Calculated properties

DFT-r2SCAN predicts that the v<sub>N</sub>-P<sub>Si</sub> complex in β-Si<sub>3</sub>N<sub>4</sub> (N site, CN = 3 (Si), d<sub>avg</sub> = 1.74 Å, M = 0 μB (q = +2), 1 μB (q = +1)) (remark: one charge is never the lowest (negative U)) has a mass-weighted displacement ΔQ between charge states +2 and +1 of 5.85 amu^½ Å and a maximum ionic displacement between the +2 and +1 charge states of 0.95 Å.

r²SCAN molecular dynamics gives the gallium recoil atom in GaSb (space group F-43m) (PKA coordinated by 4 Sb, 144-atom supercell, 0 K, recoil direction [-1 -0.72 0.65], 11° from the direction to a bonded neighbor, impact parameter 0.5 Å with the Sb atom 2.6 Å ahead) a peak kinetic energy of any non-PKA atom (6.91 eV recoil) of 4.1 eV, a peak kinetic energy of any non-PKA atom (8.29 eV recoil) of 5.1 eV, a peak kinetic energy of any non-PKA atom (9.95 eV recoil) of 6.2 eV, a peak kinetic energy of any non-PKA atom (11.9 eV recoil) of 7.6 eV and a peak kinetic energy of any non-PKA atom (17.2 eV recoil) of 11.3 eV.

HSE06 on r²SCAN geometries predicts that an O atom (bonded to 1 In and 2 Ga at 1.84 to 2.18 Å) in amorphous In-Ga-Zn-O (In:Ga:Zn = 1:3:2) (no defects, quench #8) (remark: such values missed their lab check; a learned potential made the glass) has a NQCC C_Q for ¹⁷O of 4.89 MHz.

DD-RSH-CAM gives a Re<sub>Hf</sub> center in ordered Hf<sub>0.5</sub>Zr<sub>0.5</sub>O<sub>2</sub> (space group P-1) (ordered phase of the alloy) (remark: spin-orbit coupling matters here, and is left out; less sure for a partly filled d or f shell) a trap level E<sub>t</sub> − E<sub>v</sub> (0/-) of 5.35 eV, a trap depth E<sub>c</sub> − E<sub>t</sub> (0/-) of 1.17 eV, a trap level E<sub>t</sub> − E<sub>v</sub> (-/3-) of 5.88 eV and a trap depth E<sub>c</sub> − E<sub>t</sub> (-/3-) of 0.65 eV.

optB86b-vdW on r²SCAN geometries predicts that iron impurity atoms dissolved in Ta (space group Im-3m) (remark: the same calculation in r2SCAN missed its lab check on differences between solutes) has an equilibrium vacancy-mechanism diffusion activation energy Q, measured from its lowest-energy site of 4.38 eV.

LAK on r²SCAN geometries gives an In atom (bonded to 6 O; to 5 O without the defect; 3.71 Å from the defect) at an O vacancy holding one H (charge -1; as H on metal; the missing O was bonded to 2 In and 1 Ga; nearest metals In at 2.0 Å, Ga at 2.2 Å, In at 2.3 Å, In at 3.4 Å and Ga at 3.6 Å) in amorphous In-Ga-Zn-O (In:Ga:Zn = 3:1:1) (remark: such values missed their lab check, which had only other elements; a learned potential made the glass; metals trap two of the electrons, and in HSE06 such forms are almost never as stable as charge +1) a ¹¹⁵In NMR quadrupolar coupling parameter C_Q of 290 MHz.

DD-RSH-CAM gives an Ag<sub>Hf</sub> center in t-HfO<sub>2</sub> (remark: less sure for a partly filled d or f shell) a trap level E<sub>t</sub> − E<sub>v</sub> (+/2-) of 2.29 eV, a trap depth E<sub>c</sub> − E<sub>t</sub> (+/2-) of 5.06 eV, a trap level E<sub>t</sub> − E<sub>v</sub> (2-/3-) of 2.76 eV, a trap depth E<sub>c</sub> − E<sub>t</sub> (2-/3-) of 4.58 eV, a trap level E<sub>t</sub> − E<sub>v</sub> (3-/4-) of 6.58 eV and a trap depth E<sub>c</sub> − E<sub>t</sub> (3-/4-) of 0.77 eV.

r²SCAN+rVV10 on r²SCAN geometries predicts that cleavage on the (110) plane of ZrAl3 (space group I4/mmm) (D023 structure, a cut that shares one atomic plane's atoms between the two sides, with Al outermost on both sides) (remark: not checked against measurements; r2SCAN probably overstates the clean faces' magnetism; this cut was chosen for its relaxed work, and a flat one may break fewer bonds) has an ideal work of separation W<sub>sep</sub> to create two unrelaxed surfaces of 4.18 J/m2 and a maximum traction under rigid separation (estimated at the r2SCAN peak-traction opening) of 25.0 GPa.